Cl1 H1 Na2 in R-3m, rhombohedral ((10-10) in-plane biaxial strain of -0.5%) was studied in PBEsol, where its strain energy E_s equals 0.273 meV per atom and its mean in-plane normal stress in the tension-positive convention equals -0.228 GPa.
Cd1 Ga4 Mg1 O8 in F-43m, cubic ([110] axis strained uniaxially by -1%) was studied in MACE-MPA-0 (machine-learned potential), where its strain energy E_s equals 0.617 meV per atom and its longitudinal stress in uniaxial tension (+) or compression (−) equals -1.746 GPa.
TiV4Si3 in I4/mcm (+1.2% biaxial strain in the (001) plane) was studied in PBE, where its strain energy E_s equals 4.393 meV per atom and its mean in-plane normal stress in the tension-positive convention equals 4.666 GPa.
Within MACE-MPA-0+D3(BJ) (machine-learned potential), Bi5Sb3Se12 in Pm (+5.4% shear strain between [100] and [010]) is found to have a strain energy E_s of 6.129 meV per atom and a shearing stress of 1.299 GPa.
In2GaAlO6 in Cm (-0.8% uniaxial strain along [010]) was studied in PBE, where its strain energy E_s equals 0.498 meV per atom and its longitudinal stress in uniaxial tension (+) or compression (−) equals -1.486 GPa.
Within PET-OMat-S (machine-learned potential), Co1 Mn1 Ni2 in Pmmm, orthorhombic ([100] axis strained uniaxially by -2.4%) is found to have a strain energy E_s of 3.493 meV per atom and a longitudinal stress in uniaxial tension (+) or compression (−) of -3.843 GPa.
Within Stillinger-Weber (force field), Se7 Te1 Zn8 in R3m, rhombohedral ([0001] axis strained uniaxially by -0.75%) is found to have a strain energy E_s of 0.331 meV per atom and a longitudinal stress in uniaxial tension (+) or compression (−) of -0.595 GPa.
Mo1 O12 W3 in P4/mmm, tetragonal (uniaxial [100] strain of -3%, laterally clamped) was studied in PET-MAD-S 1.6 (machine-learned potential), where its strain energy E_s equals 24.63 meV per atom and its longitudinal stress in uniaxial tension (+) or compression (−) equals -20.81 GPa.
Within PBE+rVV10L, cubic BaSnO3 in Pm-3m, cubic ([110] axis strained uniaxially by +1.5%) is found to have a strain energy E_s of 2.153 meV per atom and a longitudinal stress in uniaxial tension (+) or compression (−) of 3.363 GPa.
O4 Ta1 Tl1 in Cmc21, orthorhombic ((001) in-plane biaxial strain of -0.8%) was studied in PBE, where its strain energy E_s equals 1.574 meV per atom and its mean in-plane normal stress in the tension-positive convention equals -2.012 GPa.
In1 N2 Sc1 in P-4m2, tetragonal ((001) in-plane biaxial strain of +0.5%) was studied in PBEsol, where its strain energy E_s equals 0.233 meV per atom and its mean in-plane normal stress in the tension-positive convention equals 0.620 GPa.
Cl4 Pb1 Sn1 in R-3m, rhombohedral ((11-20) in-plane biaxial strain of -2.4%) was studied in MACE-MPA-0 (machine-learned potential), where its strain energy E_s equals 5.043 meV per atom and its mean in-plane normal stress in the tension-positive convention equals -1.232 GPa.
Within MACE-MPA-0 (machine-learned potential), B1 Ca1 H1 O3 in P21/c, monoclinic ((001) in-plane biaxial strain of +1%) is found to have a strain energy E_s of 0.806 meV per atom and a mean in-plane normal stress in the tension-positive convention of 1.151 GPa.
Within vdW-DF, S10 Sn4 Zr1 in P-3m1, trigonal (+1.6% biaxial strain parallel to (0001), zero out-of-plane strain) is found to have a strain energy E_s of 5.053 meV per atom and a mean in-plane normal stress in the tension-positive convention of 1.926 GPa.
GeSi3 in Cm (-1.5% uniaxial strain along [100]) was studied in PBEsol, where its strain energy E_s equals 2.159 meV per atom and its longitudinal stress in uniaxial tension (+) or compression (−) equals -2.234 GPa.
Within PET-OMat-S (machine-learned potential), Nb1 Si4 Ti1 in F222, orthorhombic ((010) in-plane biaxial strain of -2.4%) is found to have a strain energy E_s of 22.92 meV per atom and a mean in-plane normal stress in the tension-positive convention of -10.95 GPa.
Within PBE, Ge1 Sb1 Sc1 Te4 in I-4m2, tetragonal ([001] axis strained uniaxially by +1.5%) is found to have a strain energy E_s of 1.938 meV per atom and a longitudinal stress in uniaxial tension (+) or compression (−) of 1.328 GPa.
Within EAM (force field), Ta1 Ti1 in Cmmm, orthorhombic (uniaxial [100] strain of +2.4%, laterally clamped) is found to have a strain energy E_s of 5.377 meV per atom and a longitudinal stress in uniaxial tension (+) or compression (−) of 3.997 GPa.
Within SevenNet-l3i5 (machine-learned potential), Co6 Ge2 Mg1 Si4 in P3m1, trigonal ((0001) in-plane biaxial strain of +1%) is found to have a strain energy E_s of 2.419 meV per atom and a mean in-plane normal stress in the tension-positive convention of 3.055 GPa.
Within SevenNet-l3i5 (machine-learned potential), Si5 Sn7 in P3m1, trigonal (uniaxial [11-20] strain of +2.4%, laterally clamped) is found to have a strain energy E_s of 3.652 meV per atom and a longitudinal stress in uniaxial tension (+) or compression (−) of 1.671 GPa.
A two-dimensional crystal of Mo1 S8 W3 (uniaxial strain ε_yy = -1%, y in-plane and ⊥ shortest lattice vector) was studied in MACE-MPA-0 (machine-learned potential), where its strain energy E_s equals 1.339 meV per atom and its uniaxial membrane stress (negative in compression) equals -1.468 N/m.
Within non-SCC DFTB (tight binding), α-cristobalite SiO2 in P41212 (+2.4% uniaxial strain along [100], other dimensions held) is found to have a strain energy E_s of 1.761 meV per atom and a longitudinal stress in uniaxial tension (+) or compression (−) of 1.753 GPa.
Hf1 O6 Pb2 Ti1 in Pmm2, orthorhombic ([010] axis strained uniaxially by +2%) was studied in PBEsol, where its strain energy E_s equals 3.285 meV per atom and its longitudinal stress in uniaxial tension (+) or compression (−) equals 4.099 GPa.
SnSi4Ge5 in Cm (-3% uniaxial strain along [001], other dimensions held) was studied in r2SCAN, where its strain energy E_s equals 11.75 meV per atom and its longitudinal stress in uniaxial tension (+) or compression (−) equals -5.460 GPa.
Within MACE-MPA-0 (machine-learned potential), Na1 Sn3 in Pm-3m, cubic ([001] axis strained uniaxially by +2.4%) is found to have a strain energy E_s of 1.412 meV per atom and a longitudinal stress in uniaxial tension (+) or compression (−) of 0.716 GPa.
A sheet of HfSnSe2Te2 (+4% uniaxial strain in its plane, at right angles to a shortest lattice vector, other dimensions held) was studied in PET-OMat-S (machine-learned potential), where its strain energy E_s equals 3.174 meV per atom and its uniaxial membrane stress (negative in compression) equals 0.470 N/m.
As4 Ga5 Sb1 in Cm, monoclinic ([010] axis strained uniaxially by +3%) was studied in PBEsol, where its strain energy E_s equals 6.504 meV per atom and its longitudinal stress in uniaxial tension (+) or compression (−) equals 2.829 GPa.
Ga1 O3 Sc1 in P63/mmc, hexagonal ((11-20) in-plane biaxial strain of +1.2%) was studied in PET-OMat-S (machine-learned potential), where its strain energy E_s equals 2.789 meV per atom and its mean in-plane normal stress in the tension-positive convention equals 3.301 GPa.
TaNbC2 in P-6m2 (+2.4% biaxial strain in the (10-10) plane) was studied in PET-OMAD-S (machine-learned potential), where its strain energy E_s equals 23.46 meV per atom and its mean in-plane normal stress in the tension-positive convention equals 13.53 GPa.
Se7 Te1 W4 in P3m1, trigonal ((0001) in-plane biaxial strain of -2.4%) was studied in GFN1-xTB (tight binding), where its strain energy E_s equals 14.39 meV per atom and its mean in-plane normal stress in the tension-positive convention equals -5.366 GPa.
Within r2SCAN, Ga1 In2 N4 Y1 in Pm, monoclinic (uniaxial [001] strain of +2%, laterally clamped) is found to have a strain energy E_s of 4.104 meV per atom and a longitudinal stress in uniaxial tension (+) or compression (−) of 4.564 GPa.
SrMg2N2 in P-3m1 (-1.2% biaxial strain in the (0001) plane) was studied in PBE, where its strain energy E_s equals 2.901 meV per atom and its mean in-plane normal stress in the tension-positive convention equals -2.612 GPa.